Calculated properties

compound & system & theory & remark & result \\
\hline
surface-hydroxylated m-HfO$_{2}$(-111) (2.3 OH_t and 2.3 OH_br per nm²) & F atom (bonded to C) of intact adsorbed CF2, at a coverage of 0.76/nm² & r2SCAN ΔSCF on r2SCAN+rVV10 geometries & its lab check passed, but had no case like this; at best metastable, as a reacted form is lower; a bond of the surface opens & E$_{B}$(F 1s) (adsorbate-free surface E$_{vac}$ = 0, calibrated to one experimental line) 691.25 eV \\
bare (101) surface of anatase TiO$_{2}$ & F atom (bonded to Mo; F-Mo 1.83 Å; one of 2 alike) of intact adsorbed MoF6, at a coverage of 0.86/nm² & PBEsol ΔSCF on r2SCAN+rVV10 geometries & its lab check passed, but had no case like this; at best metastable, as a reacted form is lower & E$_{B}$(F 1s) (adsorbate-free surface E$_{vac}$ = 0, calibrated to one experimental line) 690.65 eV \\
pristine NiSi(010) in the Pnma setting with b as the smallest lattice parameter & F atom (in F2S; bonded to S; F-S 1.63 Å) of reacted SF4 (split into F2S (on Ni) and 2 × F (on Si)), at a coverage of 0.89/nm² & r2SCAN ΔSCF on r2SCAN+rVV10 geometries & its lab check passed, but had no case like this; the thin slab distorts; the surface is metastable, as it has a lower form; other products may be lower & binding energy of the F 1s photoemission line (zero at the Fermi level, calibrated using one measured line) 684.86 eV \\
uncovered (111) face of In$_{2}$O$_{3}$ in its bixbyite form & F atom (bonded to 3 In of the surface) of reacted MoF6 (split into F5MoO (with O from the slab, on In) and F (on In)), at a coverage of 0.56/nm² & HSE06 ΔSCF on r2SCAN+rVV10 geometries & its lab check passed, but had no case like this; other products may be lower & E$_{B}$(F 1s) (adsorbate-free surface E$_{vac}$ = 0, calibrated to one experimental line) 689.53 eV \\
Ge(100)-(2×1), with one H on each dimer atom & F atom (bonded to Ge of the surface) of reacted NF3 (split into F2N (on Ge) and F (on Ge)), coverage 0.78 per nm² & PBEsol ΔSCF on r2SCAN+rVV10 geometries & other products may be lower & E$_{B}$(F 1s) (adsorbate-free surface E$_{vac}$ = 0, calibrated to one experimental line) 688.88 eV \\
SiO$_{2}$ film on the Si(001) substrate & added F atom (bonded to 1 Si at 1.67 Å; 0.6 Å into the amorphous SiO2 from the interface) at a regular Si-Si bond with added F (charge -1; 0.3 Å into the amorphous SiO2 from the interface) in a stack & PBEsol ΔSCF on HSE06 geometries & atoms' shifts narrowly missed their lab check; one small model of the interface; the passivant doesn't stay bonded at the defect & F 1s peak position in binding energy (zero at the Si VBM, one-point experimental calibration) 684.00 eV \\
bare InP(110) & F atom (bonded to Mo; one of 6 alike) of intact adsorbed MoF6, coverage 0.68 per nm² & PBEsol ΔSCF on r2SCAN+rVV10 geometries & its lab check passed, but had no case like this; less sure, as electrons probably drifted into a level that the hole pulls down & E$_{B}$(F 1s) (adsorbate-free surface E$_{vac}$ = 0, calibrated to one experimental line) 689.40 eV \\
clean MgO(100) surface & F atom (bonded to C; F-C 1.31 Å; one of 2 alike) of intact adsorbed hexafluorobutadiene, at a coverage of 0.71/nm² & PBEsol ΔSCF on r2SCAN+rVV10 geometries & its lab check passed, but had no case like this; at best metastable, as a reacted form is lower & E$_{B}$(F 1s) (adsorbate-free surface E$_{vac}$ = 0, calibrated to one experimental line) 692.77 eV \\